First-principles data

diamond cubic Si [Fd-3m], vacancy of Si next to interstitial Li, charge +1, spin 1, about Cs symmetry, nucleus: Si with 3 Si at 2.32 to 2.36 Å and 1 Li at 2.54 Å, 4.26 Å from the atom with the most spin by HSE06 (remark: the isotropic part lacks core polarization) → smallest-magnitude principal value of the ²⁹Si hyperfine tensor -28.6 MHz, median-magnitude eigenvalue of A(²⁹Si) -29.3 MHz, ²⁹Si HF tensor principal value Aii (largest in magnitude) -97.2 MHz
outward C diffusion at Ru(10-10), 1.4 C atoms/nm², from its most stable site up to 2.15 Å deep to that on the surface by rev-vdW-DF2 + harmonic transition-state theory (remark: a lower route may have been missed) → log10 of the rate coefficient in 1/s at 200 °C 10.8, log10 of the rate coefficient in 1/s at 300 °C 11.2, log10 of the rate coefficient in 1/s at 400 °C 11.4
reaction H2* → 2 H* on Al/Ni-terminated NiAl(110) precovered with 8.5 Cl per nm², 0.94 nm² cell by optB88-vdW//rev-vdW-DF2 (remark: not checked against measurements) → energy of reaction with all species adsorbed separately 0.59 eV
CH3CH2CH3(ads) → CH3CH2CH2(ads) + H(ads) on Al-terminated γ-TiAl(110) by harmonic transition-state theory on optB88-vdW//rev-vdW-DF2 (remark: the same calculation in rev-vdW-DF2 missed its lab check on barriers; a lower minimum than the products' lies just after the saddle) → log10 of the backward rate constant in site⁻¹ s⁻¹ at 300 °C and unit coverages 1.2
the reaction IrCl(CO)3* + Si* → Ir(CO)3* + SiCl* on Ir(111) by harmonic transition-state theory on r²SCAN+rVV10//rev-vdW-DF2 (remark: the same calculation in rev-vdW-DF2 missed its lab check on barriers) → log₁₀(k1/s⁻¹), forward step, per site with θ = 1 for each adsorbed reactant, T = 200 °C 7.2, log₁₀(k1/s⁻¹), forward step, per site with θ = 1 for each adsorbed reactant, T = 300 °C 8.2, log₁₀(k1/s⁻¹), forward step, per site with θ = 1 for each adsorbed reactant, T = 400 °C 8.9, log10 of the backward rate constant in site⁻¹ s⁻¹ at 300 °C and unit coverages 1.7
TiAl3 [I4/mmm], nitrogen trapped by the titanium vacancy, N next to 4 Al and 1 Ti by RPBE on rescaled r²SCAN geometries (remark: not checked against measurements) → ZPE-uncorrected E_bind(N_i–vacancy) with attraction taken as positive 0.11 eV, vacancy trap binding energy for the nitrogen interstitial (attraction positive, r2SCAN ZPVE included) 0.12 eV
adsorbate layer of CHC on NbSi2(10-12) with Si termination, 1.53 nm² cell by optB88-vdW//rev-vdW-DF2 (remark: not checked against measurements; the surface itself rearranges) → average formation energy per adsorbate with respect to CH4 and H2 gases, 6.5 adsorbates/nm² 2.83 eV, average formation energy per adsorbate with respect to CH4 and H2 gases, 7.8 adsorbates/nm² 2.96 eV, average formation energy per adsorbate with respect to CH4 and H2 gases, 9.1 adsorbates/nm² 3.02 eV
non-polar orthorhombic (Pbcn) HfO2 with Gd on 6.25% of the cation sites and compensating vacancies on 1.56% of the O sites, stress-free, one quasi-random Hf30Gd2O63 cell by r²SCAN+rVV10 → average Bader charge of Gd 2.21 e, average Bader charge of Hf 2.73 e, average Bader charge of O -1.37 e
a-InGaZnO4 (cooling rate 270 K/ps), O atom (bonded to 2 In and 1 Ga at 1.86 to 2.14 Å), defect-free, quenched sample 7 by r²SCAN with semicore states (remark: such values missed their lab check; a learned potential made the glass) → C_Q(¹⁷O) 5.17 MHz
amorphous In-Ga oxide (In:Ga = 3:1), O atom (bonded to 1 In and 2 Ga; to 2 In and 2 Ga without the defect; 2.98 Å from the defect) at interstitial H (charge -1; as a hydroxyl; nearest metals In at 2.7 Å, In at 2.7 Å, In at 2.7 Å, Ga at 2.8 Å and In at 3.2 Å) by r2SCAN (remark: such values missed their lab check; a learned potential made the glass; metals trap two of the electrons, and in HSE06 such forms are almost never as stable as charge +1; includes a lasting rearrangement of the glass) → C_Q(¹⁷O) 3.90 MHz, asymmetry ηQ of the quadrupole coupling tensor 0.88
pristine NiSi(010) in the Pnma setting with b as the smallest lattice parameter, Si atom (in FSi; bonded to F, and to Ni and 2 Si of the surface) of reacted SiF2 (split into FSi (on Ni and Si) and F (on Si)), coverage 0.89 per nm² by PBEsol ΔSCF on r²SCAN+rVV10 geometries (remark: not checked against measurements; the thin slab distorts; the surface is metastable, as it has a lower form; other products may be lower) → XPS chemical shift of Si 2p3/2 vs. Si bonded to 2 F in SiF2(g) (adsorbate-free surface work function added) -5.36 eV
amorphous In-Ga-Zn-O (In:Ga:Zn = 1:3:6), O atom (bonded to 3 Zn; 2.76 Å from the defect) at an O vacancy holding two H (charge +2; as one H on metal and a hydroxyl; the missing O was bonded to 1 In, 1 Ga and 1 Zn; nearest metals Ga at 2.1 Å, Zn at 2.5 Å, In at 2.7 Å, Zn at 3.3 Å and Ga at 3.5 Å) by r2SCAN (remark: such values missed their lab check; a learned potential made the glass) → C_Q(¹⁷O) 4.48 MHz, asymmetry ηQ of the quadrupole coupling tensor 0.60
solid Sn(OCH2tBu)2, molecules joined by long bonds, space group P1, 2 formula units per primitive cell by rev-vdW-DF2 → calculated density 1.582 g/cm³, lowest optic mode frequency at the Brillouin-zone centre 35 cm-1
clean (110) surface of tungsten, reaction MoOCl4 → MoOCl3* + Cl* at a full inhibitor layer of butanal (bound by butanal → C4H7O* + ½ H2; 4.0 per nm²), 1.48 nm² cell, gas at 10 Pa by transition-state theory on rev-vdW-DF2//r²SCAN+rVV10 (remark: not checked against measurements; from a constrained structure, not a true saddle; the adsorbed precursor is ionized, so this holds only at about one per cell; the inhibitors move aside, over an unknown barrier; the top may be a constrained point on the way into the layer; with estimated vibrations) → decadic logarithm of the rate coefficient in s⁻¹ for reaction out of the adsorbed state at 400 °C 9.5
bare InP film surface, (110) orientation, reaction HfCl4 → HfCl3* + Cl* (dissociative adsorption), 1.47 nm² cell by ωB97M-V//r²SCAN+rVV10 (remark: not checked against measurements) → reactant adsorption energy (negative if bound) -1.58 eV, product energy referenced to the separated reactants -1.16 eV
clean (111) surface of copper, reaction BuCHCH2 → C6H11* + H* (by C-H scission; BuCHCH2 = 1-hexene), 0.88 nm² cell by r²SCAN+rVV10 → partial charge of the reacting Cu atom at the transition state from Bader analysis 0.15 e, partial charge of the reacting C atom at the transition state from Bader analysis -0.09 e, partial charge of the reacting H atom at the transition state from Bader analysis -0.14 e
bare AlN(10-10), surface Al atom (bonded to 3 N, and to S of the adsorbate; 0.1 Å below the adsorbate-free surface's top heavy atom) beside intact adsorbed EtSH, coverage 1.08 per nm² by r²SCAN ΔSCF on r²SCAN+rVV10 geometries (remark: its lab check passed, but had no case like this; its calibration, in a metal, may not carry over; at best metastable, as a reacted form is lower) → aluminum 2p3/2 ionisation energy referred to the adsorbate-free surface's vacuum level after calibration against a single measured line 77.94 eV
third intermediate in the aqueous cleavage of the Si-N bond of Si(NHSiH3)(NH2)2-NHSiH3 (a cluster model of silicon nitride) by HF, 3 further explicit waters, etchant at 1 mol/L, associative path; at this point: adduct by B3LYP-D4/C-PCM → distance between the central Si and the leaving N 2.068 Å, Si–F bond distance (new bond) 1.721 Å, ∠(new ligand–central atom–leaving group) 179 degrees
bare Mo(110), C atom (bonded to 3 H and In, and to Mo of the surface) of intact adsorbed InMe3, coverage 0.89 per nm² by PBEsol ΔSCF on r²SCAN+rVV10 geometries (remark: its lab check passed, but had no case like this; partly dissociated, with a bond stretched by over 18%; at best metastable, as a reacted form is lower) → carbon 1s electron binding energy below the Fermi level after calibration against a single experimental peak 283.24 eV
bare, unpassivated (110) RuAl, surface Ru atom (bonded to H, 6 Al and 4 Ru; level with the adsorbate-free surface's top heavy atom; one of 2 alike) beside reacted H2S (split into S (on Al and Ru) and 2 × H (on Ru)), coverage 1.00 per nm² by RPBE ΔSCF on r²SCAN+rVV10 geometries (remark: its lab check passed, but had no case like this; its calibration, in a metal, may not carry over; other products may be lower) → ruthenium 3d5/2 electron binding energy below the Fermi level after calibration against a single experimental peak 278.68 eV
gaseous BF2Cl⁺, doublet, cation of: chlorodifluoroborane by ωB97X-D3(BJ) → harmonic wavenumber of normal mode 1 of 6 in order of increasing frequency 218 cm-1, harmonic wavenumber of normal mode 2 of 6 in order of increasing frequency 337 cm-1, harmonic wavenumber of normal mode 3 of 6 in order of increasing frequency 534 cm-1, harmonic wavenumber of normal mode 4 of 6 in order of increasing frequency 557 cm-1, harmonic wavenumber of normal mode 5 of 6 in order of increasing frequency 1134 cm-1, harmonic wavenumber of normal mode 6 of 6 in order of increasing frequency 1705 cm-1
baddeleyite-type HfO2, interstitial Ni (Ni_i) by DD-RSH-CAM (remark: a lower state may be missing; this method missed its lab check on levels) → FWHM at 300 K of the luminescence from hole capture by a centre of charge +1 0.65 eV
CH3C* on Si-terminated tetragonal MoSi2(112), 1.24 nm² cell by optB88-vdW//rev-vdW-DF2 (remark: not checked against measurements; the surface itself rearranges; lies above a mixture of thinner and denser layers in rev-vdW-DF2) → average formation energy per adsorbate with respect to CH4 and H2 gases, 8.1 adsorbates/nm² 1.91 eV
single nitrogen solute atom on a substitutional site 4.5 Å below the (0001) surface of titanium, N relaxes off the site by r²SCAN+rVV10 on rescaled rev-vdW-DF2 geometries (remark: the same calculation in rev-vdW-DF2 missed its lab check on pure metals; magnetic, but relaxed without spin) → substitutional incorporation energy (N source: gaseous NH3 minus 3/2 H2, Ti sink: crystalline Ti) -0.48 eV
gaseous SiI2(CH3)2, 10 Pa in 100 Pa of N2 by unimolecular rate theory on CCSD(T)//PBE0-D3(BJ) (remark: the same calculation in ωB97M-V missed its lab check on main-group rates; faster routes may be missing) → log₁₀ k_uni,tot (s⁻¹), upper bound for one-step decomposition at T = 100 °C -27.2, log₁₀ k_uni,tot (s⁻¹), upper bound for one-step decomposition at T = 200 °C -17.8, log₁₀ k_uni,tot (s⁻¹), upper bound for one-step decomposition at T = 300 °C -11.7, log₁₀ k_uni,tot (s⁻¹), upper bound for one-step decomposition at T = 400 °C -7.4, lower bound on decomposition temperature T_dec, defined by a total one-step unimolecular rate of 0.01 s⁻¹ 590 °C
a-Si3N4 with 4.3 NH2/nm² and 4.3 NH/nm², reaction [C2H3O2]* + MoCl5 → Cl* + [C2H3O2]MoCl4 at a full inhibitor layer of acetic acid (bound by AcOH + NH2* → C2H3O2* + NH3; 4.3 per nm²), 1.16 nm² cell, gas at 10 Pa by transition-state theory on r²SCAN+rVV10 (remark: not checked against measurements; an unconfirmed saddle; its edge-sharing tetrahedra may be unusually reactive; one patch of a glass that a learned potential made; the slab has a lower form; with estimated vibrations) → log10(r_net / s⁻¹) per site at 250 °C, competing reactions neglected -14.1, log10(r_net / s⁻¹) per site at 400 °C, competing reactions neglected -11.4, log10(r_net / s⁻¹) per site at 550 °C, competing reactions neglected -9.7
fourth transition state in the aqueous cleavage of the Si-O bond of SiF3-OAs(OH)2 (a cluster model of arsenic-doped oxide) by HF with H3O⁺, 3 further explicit waters, etchant at 1 mol/L, its parts already together, associative path; at this point: Si-O breaks by ωB97M-V/SMD//B3LYP-D4 → Wiberg bond order (WBO) of the silicon–oxygen bond to the leaving group 0.05, q_IAO(central Si) 2.07 e, q_IAO(leaving O) -0.77 e
GaAs [F-43m], Sb substituting for Ga at the (110) antiphase boundary, after sliding sideways from the ideal structure, charge 0 by PBEsol on rescaled r²SCAN geometries (VASP) (remark: not checked against measurements; the reference site may not be converged) → ΔE_seg (site adjacent to the fault plane, nearest position, negative = segregation favored) -0.480 eV
amorphous In-Ga-Zn-O (In:Ga:Zn = 2:1:1), O atom (bonded to 1 In and 3 Zn; to 1 In and 2 Zn without the defect; 3.60 Å from the defect) at an O vacancy holding one H (charge -1; as H on metal; the missing O was bonded to 3 In and 1 Zn; nearest metals Zn at 1.8 Å, In at 2.2 Å, In at 2.7 Å, In at 2.8 Å and In at 3.4 Å) by LAK on r²SCAN geometries (remark: such values missed their lab check; a learned potential made the glass; it may ionize in a larger cell; metals trap two of the electrons, and in HSE06 such forms are almost never as stable as charge +1) → C_Q(¹⁷O) -2.29 MHz
wurtzite AlN with B on 8.33% of the cation sites, (0001) film at +3% biaxial strain, one quasi-random Al44B4N48 cell by LDA (remark: the same calculation in HSE06 missed its lab check) → calculated bandgap energy (counting any defect levels) 3.88 eV
ordered Sc0.125Al0.875N [Cm], interstitial C (C_i), an ordered alloy by DD-RSH-CAM (remark: a lower state may be missing; this method missed its lab check on levels) → no-phonon line energy for hole trapping by the defect in charge state 0 3.35 eV, dFC (hole capture, initial charge state 0) 1.00 eV, mean phonon energy of the q → q + 1 hole-capture transition with q = 0 131 meV, lower bound to the Huang-Rhys S factor for hole capture at a centre in charge state 0 7.6, classical barrier height Eb for nonradiative h⁺ capture at q = 0 1.39 eV, peak emission energy Eem for hole capture at charge 0 (if radiative) 2.36 eV
amorphous In-Ga-Zn oxide (In:Ga:Zn = 2:3:1), 24 In atoms, defect-free, quenched sample 2 by r2SCAN (remark: not checked against measurements; a learned potential made the glass) → average initial-state In 1s binding energy shift of the 9 atoms coordinated by 5 O, relative to the average over all In atoms 0.19 eV, average initial-state In 1s binding energy shift of the 14 atoms coordinated by 6 O, relative to the average over all In atoms -0.15 eV